Computed values

We ran HSE06 at r²SCAN's lattice on the (Mg_{Si}–H_{i}) defect complex in 4H-silicon carbide (4H, q = -1, Cs symmetry) and found that its hydrogen–carbon bond distance in the defect center is 1.087 angstrom.